Within DFT (PBE), the (100) surface of HfSnO4 (Cmmm) (13.4 Å film) is found to have a calculated energy band gap of 1.5 eV.

Within DFT (PBEsol), the (112̄0) surface of S₂SnTa (P6₃/mmc, #194) (8.2 Å thick) is found to have a nearest-neighbor distance averaged over all atoms of 2.501 angstrom, a slab thickness between the outermost nuclei of 6.811 angstrom and a shortest interatomic contact of 2.352 angstrom.

Within MACE-MPA-0 (machine-learned potential), Hg(Al) in AlGaN₃Sc (I4mm, #107) (1-in-5 doping, with -2% equibiaxial strain parallel to (001)) (remark: doubtful: it relaxed to a cell whose proportions differ from the given one's by over 8%) is found to have a substitution energy of 5.1 eV.

Within DFT (PBEsol), Bi(Sb) in ordered Ga₀.₅Al₀.₅Sb (P4̄m2, #115) (site fraction 1/16) is found to have a calculated largest gap near E_F of 0.363 eV and a calculated energy gap between occupied and unoccupied states of 0.363 eV.

W(Zr) in C₃Hf₂Zr (P3̄m1, #164) (site fraction 1/4) was studied in DFT (PBE), where its unit-cell edge length a equals 3.276 angstrom, its lattice parameter c equals 8.024 angstrom, its average distance from the dopant site to its 6 nearest neighbors equals 2.253 angstrom and its relative variation of the volume per atom equals -2.239 %.

Within DFT (r2SCAN), the (101̄0) surface of Al₂N₃Y (P3̄m1, #164) (13.4 Å thick) is found to have a calculated E_g^dir of 0.554 eV.

The (101̄0) surface of FeMnTe₂ (P3̄m1, #164) (14.4 Å thick) was studied in DFT (PBE), where its total magnetic moment per atom equals 1.3 μB/atom.

Within DFT (PBEsol), the (112̄0) surface of FePt (R3̄m, #166) (6.7 Å thick) is found to have a total magnetic moment per atom of 1.7 μB/atom.